{"formula": "dissociative attachment of a free electron to SiH2F2 (gas phase, products SiH2F⁻ and F)", "xc": "PBE0-D3(BJ)//ωB97X-D3(BJ)", "remark": "not checked against measurements", "thermodynamic threshold energy at 0 K [eV]": 5.16}
{"formula": "gas-phase ion-pair formation e⁻ + nPr → C3H6⁺ + H⁻ + e⁻", "case": "parent molecule: propyl radical", "xc": "r2SCAN-D4//ωB97X-D3(BJ)", "remark": "not checked against measurements", "thermodynamic threshold energy at 0 K [eV]": 10.21}
{"formula": "the gas-phase dissociative electron attachment e⁻ + SiHMe(OEt)2 → SiMe(OEt)2 + H⁻", "xc": "B2GP-PLYP-D3(BJ)//ωB97X-D3(BJ)", "remark": "not checked against measurements", "thermodynamic threshold energy at 0 K [eV]": 3.46}
{"formula": "gas-phase dissociative ionization e⁻ + SiH(NMe2)3 → Si(NMe2)3 + H⁺ + 2 e⁻", "xc": "r2SCAN-D4//ωB97X-D3(BJ)", "remark": "not checked against measurements", "thermodynamic threshold energy at 0 K [eV]": 17.36}
{"formula": "loss of H⁻ from SnH2(NH2) on gas-phase electron attachment to leave neutral SnH(NH2)", "xc": "r2SCAN-D4//ωB97X-D3(BJ)", "remark": "not checked against measurements", "thermodynamic threshold energy at 0 K [eV]": 0.91}
{"formula": "gas-phase ion-pair formation e⁻ + NiH(dmap) → Ni(dmap)⁺ + H⁻ + e⁻", "case": "dmap: 1-dimethylamino-2-propoxo", "xc": "PBE0-D3(BJ)//ωB97X-D3(BJ)", "remark": "not checked against measurements", "thermodynamic threshold energy at 0 K [eV]": 8.49}
{"formula": "fragmentation of gaseous Mo(SiH3)F5 into MoF5 and SiH3⁻ upon electron capture", "xc": "ωB97M-V//ωB97X-D3(BJ)", "remark": "not checked against measurements", "thermodynamic threshold energy at 0 K [eV]": -0.47}
{"formula": "gas-phase dissociative ionization e⁻ + CoCp(CO)(N2) → CoCp(N2)⁺ + CO + 2 e⁻", "xc": "PBE0-D3(BJ)//ωB97X-D3(BJ)", "remark": "not checked against measurements; a ground state's spin is unsure", "thermodynamic threshold energy at 0 K [eV]": 8.04}